Crystal  Symmetry  Functional  Remark  E − E(Pmmn) [meV per atom]
Ni3Sb  Pm-3m  DFT (LDA)  doubtful: it includes the strain energy of another functional's geometry  15.09
ordered Hf0.5Zr0.5O2  P2_1/c  DFT-PBE  doubtful: it includes the strain energy of another functional's geometry  -20.94
Nb2O5 (niobium pentoxide)  P2/m  DFT-PBE  doubtful: it includes the strain energy of another functional's geometry  25.39
Ta2O5 (tantalum pentoxide)  Cmmm  DFT-PBEsol  doubtful: it includes the strain energy of another functional's geometry  -0.050